Calculated properties

Crystal & Symmetry & System & Functional & Remark & Result \\
\hline
(100) surface of Si$_{0.5}$Ge$_{0.5}$ whose dimers each carry OH on silicon and H on germanium, on alternate sides of the row & - & etch step (*GeH)(*Si)2Si(OH) + HF(g) + H2O(g) → (*Si)2SiF(OH) + *GeH2 + H2O(g) (HF breaking the Si-Ge dimer bond, with H2O as the proton's relay), scission of the 2.47 Å bond at the Si center initially coordinated by one O (1.66 Å), two Si (2.35, 2.36 Å) and one Ge (2.47 Å), 1.22 nm² cell & r²SCAN+rVV10 & its k-points omit Γ, so the gap may be too wide; one random arrangement of the alloy & slab HOMO energy vs. vacuum before the reaction step -4.72 eV; vacuum-aligned LUMO level of the starting slab -3.23 eV; vacuum-aligned highest occupied level of the product slab, free of gaseous products -4.84 eV; bottom of the slab's unoccupied states relative to vacuum at the end of the step, with any evolved gas removed -3.27 eV \\
ZrB$_{2}$ & P6/mmm & Ta$_{i}$ migration & PBEsol on r²SCAN geometries & not checked against measurements; may not be converged with the cell's size & highest saddle-point energy along the Ta diffusion path relative to bulk Ta 14.93 eV \\
pristine NiSi(010) in the Pnma setting with b as the smallest lattice parameter & - & surface Ni atom (bonded to 4 Si, and to C and Co of the adsorbate; 0.1 Å above the adsorbate-free surface's top heavy atom) beside intact adsorbed CoCp(CO)2, coverage 0.89 × 10¹⁴ cm⁻² & PBEsol ΔSCF on r²SCAN+rVV10 geometries & its lab check passed, but had no case like this; the thin slab distorts; the surface is metastable, as it has a lower form; partly dissociated, with a bond stretched by over 18% & Ni 2p3/2 relative binding energy (substrate line set to zero) -0.64 eV \\
Ruddlesden-Popper form of Ca$_{4}$Ti$_{3}$O$_{10}$ & - & monodomain epitaxial (001) film, misfit strain 0%, P21/c symmetry, a ≤ b in the ideal RP setting, at 0 K and constant strain & DFT (PBEsol) & the same calculation in r2SCAN+rVV10 missed its lab check; the Ruddlesden-Popper cell can't hold tilts that may lower it & mean static dielectric constant ε$_{0}$ 183; static k value in the film thickness direction 35.3; static κ along the a axis 257; ε$_{b}$(0) 257; c-axis static κ 35.2 \\
AlN & - & pair made of a substitutional Zr impurity at the Al site and a substitutional Mg impurity at the Al site, charge 0, atom: N with 2 Al at 1.86 Å, 1 Zr at 1.99 Å and 1 Mg at 2.07 Å, 2.0 Å from the defect & r²SCAN ΔSCF & such values missed their lab check & change in nitrogen 1s binding energy from its perfect-crystal value -0.40 eV; N 1s initial-state CLS vs. defect-free bulk -0.12 eV; core-hole screening component of the nitrogen 1s XPS chemical shift vs. the defect-free crystal -0.28 eV \\
diffusion of the Ir vacancy along the Σ5 (310)[001] symmetric tilt grain boundary in CsCl-type IrAl & - & - & RPBE & not checked against measurements & segregation energy relative to the same defect in bulk IrAl (negative = favourable) 0.66 eV \\
acid hydrolysis of the Si-O bond in SiH$_{3}$-OH by aqueous H$_{3}$O⁺ & - & plus 3 explicit H2O, etchant conc. 1 M, proceeding associatively & B3LYP-D4/C-PCM & this method missed its lab check; probably too high, as the hydronium must stay beside the bond & free energy difference at 25 °C between the two points that fix the ωB97M-V barrier (upper minus lower) 48.3 kJ mol⁻¹ \\
AlSb & - & Mn at an interstitial site & r²SCAN+rVV10 & - & Bader charge of the Mn atom in charge state +2 0.81 e; Bader charge of the Mn atom in charge state +1 0.46 e \\
RuO$_{4}$ adsorbed at the bare (10$\bar{1}$0) facet of GaN & - & not dissociated, surface concentration 1.01E14 cm-2 & r²SCAN+rVV10 & the gap nearly closes, so it's sensitive to the cell and method; at best metastable, as a reacted form is lower in r2SCAN+rVV10 & d$_{min}$(Ru_ads-N_surf) 2.09 angstrom; d$_{min}$(O_ads-Ga_surf) 1.90 angstrom; largest Ru-O bond length change upon adsorption 0.155 angstrom \\
amorphous GeSe & - & reaction Ge-Ge + NH3 → Ge-NH2 + H-Ge of one molecule with one Ge-Ge bond, at one 2.47 Å bond picked as typical, with the attacked Ge bonded to 2 Se and 2 Ge, and the leaving Ge to 2 Se and 2 Ge at angles of 91°, 102° and 151° to the bond, at the transition state & r²SCAN+rVV10 & a learned potential made the glass & partial charge of the attacked germanium from Bader analysis 0.93 e; Bader charge on the leaving Ge atom 0.65 e; Bader effective charge of the N atom originating from the molecule -1.30 e; Bader charge on the transferred H atom 0.03 e \\
BN & F$\bar{4}$3m & substitutional C impurity at the B site, M$_{tot}$ = 1 μ_B at q = 0, M$_{tot}$ = 0 μ_B at q = -1 & DD-r²SCAN + one-dimensional multiphonon theory with HSE06 coupling & one charge is never the lowest (negative U); near or past the s-wave limit, so it only shows fast capture; such values missed their lab check badly, and real capture can be far faster & direct multiphonon-emission cross section for conduction-band electron capture at 300 K, q = 0 2e-13 cm² \\
monoclinic ZrO2 & P21/c & Hf on Zr's site next to Mg on Zr's site, charge -2, atom: O with 2 Zr at 2.10 to 2.23 Å, 1 Hf at 2.17 Å and 1 Mg at 2.26 Å, 2.2 Å from the defect & HSE06 ΔSCF on r²SCAN geometries & such values missed their lab check & ΔE$_{B}$(O 1s) relative to the same site in the perfect lattice -0.79 eV; O 1s binding energy minus its site-averaged value in the defect-free lattice -0.54 eV \\
α-cristobalite SiO2(101) with 4.9 single silanols per nm² & - & band of the rock of CH3 bonded to Si (the highest in wavenumber of 3 such; 3 modes per cell) at the reacting site before the step O-SiMe3* + ZrCp(NMe2)3 → O-Zr(C5H5)(NMe2)2* + SiMe3(NMe2) (earlier: SiMe3(NMe2) binds at O-H and loses NMe2 as HNMe2), 1.6 nm² cell & DFT (PBEsol) & not checked against measurements & infrared intensity per cell for polarization perpendicular to the surface 50 km/mol \\
clean anatase TiO$_{2}$(101) & - & intact adsorbed AlMe3, coverage 0.86 × 10¹⁴ cm⁻² & r²SCAN on r²SCAN+rVV10 geometries & - & adsorbate-induced vacuum level shift relative to the adsorbate-free surface 0.15 eV \\
polar orthorhombic (Pca21) ZrO2 with Sr on 3.12% of the cation sites and Nb on 6.25% of the cation sites & - & stress-free, one quasi-random Zr29Nb2SrO64 cell & r2SCAN meta-GGA & not checked against measurements & ⟨ε$_{∞}$⟩ 5.09 \\
amorphous In-Ga oxide (In:Ga = 1:1) & - & Ga atom (neighbours O at 1.82, 1.83, 1.86 and 1.87 Å; nearest metal Ga at 3.16 Å; 3.92 Å from the defect) at an O vacancy holding one H (charge 0; as H on metal; the missing O was bonded to 3 In and 1 Ga; nearest metals Ga at 1.7 Å, In at 2.2 Å, In at 2.7 Å, In at 2.8 Å and Ga at 3.5 Å) & LAK on r²SCAN geometries & a learned potential made the glass; this form is never the stable one in HSE06 & s-channel spin population in the atom's projector augmented-wave sphere 0.005 electrons; spin-up minus spin-down p occupancy of the atom's PAW sphere 0.006 electrons; d-orbital spin population in the atom's PAW sphere 0.001 electrons \\
Pca2_1 HfO$_{2}$ (111) slab in vacuum (6 cation layers) & - & bulk polarization along c, 1×2 supercell (90 Å²) containing 2 Y in place of Hf in the central layers and 1 O vacancy, with 2 OH⁻ bound to the positive termination and as many H⁺ to the negative & r²SCAN on r²SCAN+rVV10 geometries & not checked against measurements; sensitive to the arrangement of H; its sign can depend on which middle layer the dopants took & doping-induced shift of the vacuum level at the positive polar face relative to that at the negative polar face -0.43 eV \\
interstitial hydrogen in amorphous gallium zinc oxide (Ga:Zn = 1:2) & - & - & HSE06 (relaxed in HSE06) + transition-state theory with r²SCAN prefactors & a learned potential made the glass; the activation energy is too high, to judge by measurements & standard deviation over samples of the activation energy of the defect's diffusivity at charge +1, 100 to 400 °C 0.16 eV \\
RP-phase Sr$_{4}$Ti$_{3}$O$_{10}$ with 2 Zr_Ti per 2 f.u. & - & lowest-energy arrangement found, stress-free, space group P21/c, axes of the ideal Ruddlesden-Popper cell with a ≤ b, single domain at 0 K, clamped strain & DFT-LDA & the same calculation in r2SCAN+rVV10 missed its lab check; the Ruddlesden-Popper cell can't hold tilts that may lower it; functionals disagree over twofold along one direction & mean static dielectric constant ε$_{0}$ 94.3; static κ along the a axis 128; ε$_{b}$(0) 128; c-axis static κ 26.7 \\
Ag substituting for one N atom 2.1 Å below the (100) surface of TiN & - & - & rev-vdW-DF2 & - & height of Ag relative to the top atomic plane of the clean surface -1.58 angstrom; Ag displacement from the ideal lattice site 0.56 angstrom; nearest Ag–Ti separation 2.33 angstrom; nearest Ag–N separation 2.79 angstrom; Bader charge of the silver atom -0.79 e; maximum displacement of the host atoms 0.92 angstrom \\
perovskite-type BaZrO$_{3}$ in which sodium replaces 1 of the barium atoms and fluorine replaces 1 of the oxygen atoms in 8 formula units & - & most stable configuration found, relaxed to zero stress, Amm2 symmetry & DFT (PBEsol) & not checked against measurements; its symmetry isn't settled & minimum Γ-point optical phonon wavenumber (40-atom cell, without LO/TO splitting) 18 cm-1; highest long-wavelength optical phonon frequency (40-atom cell, no longitudinal-transverse splitting) 796 cm-1 \\
reaction Al(C2H5)2(acac)* → Al(C2H5)2* + acac* on Al/Cu-terminated θ-CuAl2(101) & - & acac: acetylacetonate & RPBE//rev-vdW-DF2 & the barrier may be far too high, as the path may not begin at the reactant's lowest pose; DFT didn't follow the whole path; the reactant is unbound in this method, so this means little & activation energy from the adsorbed reactant 0.49 eV \\
the reaction CH3OH* → CH3O* + H* on Mo(110) precovered with 3.6 PF3 per nm² & - & 1.12 nm² cell & optB88-vdW//rev-vdW-DF2 & the same calculation in rev-vdW-DF2 missed its lab check on clean surfaces' barriers; any barrier to entering the layer is left out & transition-state level on the energy profile, with the gas-phase reactant as zero -0.80 eV \\
GaEt3 adsorbed on fluorinated bixbyite In2O3(111), with 3.4 bridging F per nm² & - & not dissociated, surface concentration 0.56E14 cm-2 & r²SCAN+rVV10 & not checked against measurements; at best metastable, as a reacted form is lower in r2SCAN+rVV10 & electronic adsorption energy ΔE$_{ads}$, exothermic negative -1.43 eV \\
Al(111) (clean surface) & - & ordered monolayer of the thiol C6H6S (R-SH → RS* + ½ H2, R = phenyl) & optB88-vdW on rev-vdW-DF2 geometries & not checked against measurements; a thicker slab binds a little more weakly; a small difference, which magnifies errors & differential reaction energy per molecule from 3.63 to 4.15 molecules/nm² (negative = favorable) -1.3 eV; differential reaction energy per molecule from 4.15 to 4.84 molecules/nm² (negative = favorable) -0.8 eV \\
HfO$_{2}$ & Pca2$_{1}$ & substitutional Mg impurity at the Hf site, M$_{tot}$ = 0 μ_B at q = 0, M$_{tot}$ = 1 μ_B at q = -1 & HSE06 hybrid DFT & one charge is never the lowest (negative U) & charge-state transition level (0/-) referenced to the VBM 1.70 eV; charge-state transition level (0/-) under the CBM 4.38 eV \\
MoP & P-6m2 & Ge on P's site & PBEsol on r²SCAN geometries & not checked against measurements & solution energy of Ge relative to bulk Ge and bulk P 1.29 eV \\
SiO2 on 4H-SiC(11-20) & - & Si atom (bonded to 2 O at 1.74 to 1.96 Å, 2 C at 1.93 to 1.99 Å and 1 Si at 2.38 Å; 1.7 Å from the defect's centre; 0.5 Å into the 4H-SiC from the interface) at a C vacancy (charge 0; 0.8 Å into the 4H-SiC from the interface) in a stack & PBEsol ΔSCF on HSE06 geometries & atoms' shifts narrowly missed their lab check; one small model of the interface; atoms move off their sites; the frozen core made Si's shifts 12% too large in test molecules & Si 2p binding energy shift with respect to the average in the interior of defect-free 4H-SiC 0.61 eV; initial-state (IS) core-level shift ΔE$_{IS}$ of Si 2p, with the mean binding energy inside defect-free 4H-SiC taken as zero 0.46 eV; final-state shift ΔE$_{final}$(Si 2p) vs. the mean line inside defect-free 4H-SiC 0.15 eV \\
grain boundary diffusion of H along the Σ5 (210)[001] symmetric tilt grain boundary in fcc Au & - & - & RPBE & the same calculation in r2SCAN missed its lab check & ΔE$_{sub}$ of H relative to the most stable H state there 0.11 eV; interstitial hydrogen energy relative to the most stable hydrogen state there 0.00 eV \\
Ge & - & C at an interstitial site, at the measured lattice, charge +1, spin 1/2, about C2v symmetry, nucleus: Ge with 1 C at 1.86 Å and 2 Ge at 2.39 Å, 1.86 Å from the atom with the most spin & DD-PBE0 on HSE06 geometries & - & spin-up minus spin-down electron count in the atom's Voronoi cell 0.002 electrons \\
rhombohedral LaAlO$_{3}$ & - & Ar$_{i}$ migration, path: the lowest for long-range travel, charge 0 & r2SCAN meta-GGA & rough, as the host's stress is far from linear; a rival form or path lies close; not checked against measurements & lowest principal value of the migration dipole tensor, P$_{saddle}$ − ⟨P$_{ground}$⟩ with the ground state averaged over its orientations (positive when it dilates the lattice) -6.3 eV; middle eigenvalue of ΔP = P$_{saddle}$ − ⟨P$_{ground}$ state⟩, with ⟨ ⟩ the average over orientations (positive for lattice expansion) 1.5 eV; maximum eigenvalue of the elastic dipole difference P$_{saddle}$ − ⟨P$_{gs}$⟩, with ⟨ ⟩ the average over orientations (positive = expansive) 18.7 eV \\
a-InZnO (In:Zn = 1:2) & - & Zn atom (bonded to 4 O; 3.81 Å from the defect) at an O vacancy (charge 0; the missing O was bonded to 1 In and 3 Zn; nearest metals Zn at 1.6 Å, In at 1.6 Å, Zn at 2.2 Å, Zn at 2.8 Å and In at 3.3 Å) & HSE06 on r²SCAN geometries & such values missed their lab check; a learned potential made the glass; it may ionize in a larger cell & ⁶⁷Zn quadrupolar coupling constant C_Q -10.8 MHz \\